HSE06 ΔSCF on r2SCAN+rVV10 geometries run on clean (010) surface of β-Ga2O3, surface Ga atom (bonded to H and 3 O; 0.1 Å above the adsorbate-free surface's top heavy atom) beside the adsorbed product of the step H2 → H* + H* (H2 dissociates at a bond to H), coverage 0.73 × 10¹⁴ cm⁻² (remark: its lab check passed, but had no case like this; the surface is metastable, as it has a lower form; its calibration, in a metal, may not carry over; the product may have lower forms) finished: binding energy Eb of the gallium 2p3/2 level with respect to the vacuum level of the surface without adsorbates (calibrated to one measured line) = 1123.23 eV
r2SCAN ΔSCF on r2SCAN+rVV10 geometries run on bare GaN(10-10), surface Ga atom (bonded to H and 3 N; 0.1 Å above the adsorbate-free surface's top heavy atom; one of 2 alike) beside reacted trisilylamine (split into H7NSi3 (on N) and 2 × H (on Ga)), coverage 1.01 per nm² (remark: its lab check passed, but had no case like this; its calibration, in a metal, may not carry over; other products may be lower) finished: binding energy Eb of the gallium 2p3/2 level with respect to the vacuum level of the surface without adsorbates (calibrated to one measured line) = 1121.93 eV
PBEsol ΔSCF on r2SCAN+rVV10 geometries run on Ge(100)-(2×1) slab with one OH at the same end of every dimer in a row and one H at the opposite end, Ga atom (in C2H6Ga; bonded to 2 C, and to 2 O of the surface) of the adsorbed product of the step O-H* + GaMe3 → O-GaMe2* + CH4, coverage 0.78 × 10¹⁴ cm⁻² (remark: its lab check passed, but had no case like this; its calibration, in a metal, may not carry over; the product may have lower forms) finished: binding energy Eb of the gallium 2p3/2 level with respect to the vacuum level of the surface without adsorbates (calibrated to one measured line) = 1121.42 eV